DFT results

formula	case	theory	remark	harmonic wavenumber [cm-1]
amorphous SiO2 surface with 4.1 OH groups per nm²	band of the bend of OH bonded to Ru and Si (mixed with the bend of OH bonded to Si; one mode per cell) at the reacting site before the step O-H* + O-Ru(EtCp)* → (O)2Ru* + EtCpH (earlier: Ru(EtCp)(dmpd) binds at O-H and loses dmpd as Hdmpd; dmpd = 2,4-dimethylpentadienyl), 1.5 nm² per periodic cell	rev-vdW-DF2	such values missed their lab check in r2SCAN+rVV10; one small patch, and a learned potential made the glass	1080